* Be2IrTi [Fm-3m, #225]: LDA shear elastic modulus 75 GPa, modulus of elasticity in tension 201 GPa